MACE-MPA-0 (machine-learned potential) gives galena (PbS) (Fm-3m) a bulk modulus B of 50 GPa. In experiments on it, the bulk modulus is 62.2 GPa (300 K).
r2SCAN predicts that rhombohedral NaAsF4 (No. 166) has an E_form of -2.32 eV/atom.
LAK gives orthorhombic TiVN2 (No. 25) ((010) in-plane biaxial strain of -1%) a V/N of 9.3 Å^3/atom.
PBEsol gives NiAs-type TiTe a near-Fermi-level density of states (DOS, window half-width ≈ 0.2 eV) of 0.623 states/eV per atom.
PBEsol+D3(BJ) predicts that trigonal Al2NP (No. 156) ((0001) in-plane biaxial strain of -2%) has a V/N of 14.3 Å^3/atom.
r2SCAN gives R8 Si (+2% biaxial strain in (0001), no Poisson relaxation) a calculated minimum direct band gap of 1.220 eV. In experiments on unstrained Si (Fd-3m), the smallest direct gap is 3.3 eV (approximate direct optical transition threshold).
PBE predicts that Tl3ClBr2 (P-6m2) has a CBM effective mass of 0.25 mₑ.
PBEsol gives monoclinic ScInAlN3 (No. 12) a unit-cell edge length a of 16.27 angstrom, a length of lattice vector b of 3.128 angstrom, a c of 5.330 angstrom, a mass density of 5.925 g/cc, a mean distance to the closest neighbouring atom of 2.151 angstrom and a conventional unit-cell parameter β of 109.0 degrees.
PET-MAD-S 1.6 (machine-learned potential) predicts that monoclinic ordered Ba0.5Sr0.5TiO3 (No. 8) (+1% [100] uniaxial strain) has a V/N of 12.5 Å^3/atom.
CHGNet 0.3.0 (machine-learned potential) predicts that a freestanding sheet of ordered W0.5Mo0.5S2 (uniaxially strained in-plane by +1.5%, normal to a shortest lattice vector, remaining dimensions unchanged) has an energy relative to the unstrained structure of 1.274 meV per atom and a uniaxial stress (tension positive) of 0.816 N/m.
r2SCAN gives cubic Pb2SnZrO6 (No. 225) a V/N of 13.9 Å^3/atom.
r2SCAN gives K2OsCl5Br (I4mm) (remark: doubtful: it includes the strain energy of another functional's geometry) an E_form of -1.35 eV/atom.